Computed values

We ran r2SCAN molecular dynamics on one impact of a neutral 50 eV Ar atom on α-quartz SiO2(0001) with 9.7 geminal silanols per nm² and an OH-for-Cl exchange density of 6.3 nm⁻² (incident along the normal, aimed at a point 0.1 Å from the highest Si atom, on a line that passes 1.97 Å from Cl 2.7 Å above the top and 1.32 Å from H 1.7 Å above the top, slab at 0 K, depths below the host's highest atom, negative above it) (remark: the total energy wasn't well conserved; one trajectory, not a mean) and found that its projectile's kinetic energy 493.9 fs into the simulation is 0.39 eV.
We ran r2SCAN molecular dynamics on one impact of a neutral 25 eV Ar atom on Br-terminated Si(100)-(2×1) (one Br per dimer atom) (incident along the normal, aimed at a point 0.1 Å from the middle of the widest gap between the top atoms, on a line that passes 1.90 Å from Si 1.2 Å below the top and 0.15 Å from Si 2.5 Å below the top, slab at 0 K, depths below the host's highest atom, negative above it) (remark: one trajectory, not a mean) and found that its projectile's kinetic energy 37.5 fs into the simulation is 23.38 eV, its projectile's kinetic energy 43.6 fs into the simulation is 23.10 eV, its projectile's kinetic energy 62.7 fs into the simulation is 4.53 eV, its projectile's kinetic energy 75.9 fs into the simulation is 0.42 eV, its projectile's kinetic energy 241.4 fs into the simulation is 0.20 eV and its projectile's kinetic energy 400 fs into the simulation is 0.36 eV.
When one impact of a neutral 15 eV Ar atom on W(110) loaded with 14.2 O per nm², starting from the bare surface (incident along the normal, aimed at a point 0.1 Å from the middle of the widest gap between the top atoms, on a line that passes 1.47 Å from O 1.2 Å above the top and 1.59 Å from O 1.2 Å above the top, slab at 0 K, depths below the host's highest atom, negative above it) is calculated with r2SCAN molecular dynamics (remark: one trajectory, not a mean), the projectile's kinetic energy 1.3 fs into the simulation is 15.01 eV, the projectile's kinetic energy 8.9 fs into the simulation is 14.80 eV, the projectile's kinetic energy 16.6 fs into the simulation is 13.35 eV, the projectile's kinetic energy 26.3 fs into the simulation is 7.23 eV, the projectile's kinetic energy 45.3 fs into the simulation is 0.43 eV and the projectile's kinetic energy 47.5 fs into the simulation is 0.56 eV.
We ran r2SCAN molecular dynamics on one impact of a neutral 50 eV Ar atom on initially bare monoclinic HfO2(-111), after adding 10.7 HF per nm² (incident along the normal, on a line that passes 1.26 Å from H 0.3 Å below the top and 1.79 Å from F 0.2 Å below the top, slab at 0 K, depths below the host's highest atom, negative above it) (remark: the total energy wasn't well conserved; one trajectory, not a mean) and found that its projectile's kinetic energy 26.6 fs into the simulation is 25.90 eV, its projectile's kinetic energy 27.8 fs into the simulation is 22.71 eV, its projectile's kinetic energy 47.2 fs into the simulation is 4.15 eV, its projectile's kinetic energy 75 fs into the simulation is 6.18 eV, its projectile's kinetic energy 107.6 fs into the simulation is 6.67 eV and its projectile's kinetic energy 129.6 fs into the simulation is 6.64 eV.
When one impact of a neutral 25 eV Xe atom on GaN(0001) with three Cl for every four top Ga atoms (incident along the normal, on a line that passes 1.42 Å from Cl 1.8 Å above the top and 0.16 Å from Ga 0.1 Å below the top, slab at 0 K, depths below the host's highest atom, negative above it) is calculated with r2SCAN molecular dynamics (remark: one trajectory, not a mean), the projectile's kinetic energy 78.9 fs into the simulation is 7.60 eV, the projectile's kinetic energy 87.4 fs into the simulation is 4.36 eV, the projectile's kinetic energy 154.3 fs into the simulation is 0.26 eV, the projectile's kinetic energy 275 fs into the simulation is 2.07 eV, the projectile's kinetic energy 381.7 fs into the simulation is 2.67 eV and the projectile's kinetic energy 440.6 fs into the simulation is 3.17 eV.
We ran r2SCAN molecular dynamics on one impact of a neutral 15 eV Ar atom on monolayer of WS2 (incident along the normal, on a line that passes 0.49 Å from S at the top and 1.42 Å from W 1.6 Å below the top, slab at 0 K, depths below the host's highest atom, negative above it) (remark: one trajectory, not a mean) and found that its projectile's kinetic energy 69 fs into the simulation is 3.00 eV, its projectile's kinetic energy 83.9 fs into the simulation is 5.20 eV, its projectile's kinetic energy 96.5 fs into the simulation is 5.77 eV, its projectile's kinetic energy 108.7 fs into the simulation is 5.88 eV and its projectile's kinetic energy 120.9 fs into the simulation is 5.89 eV.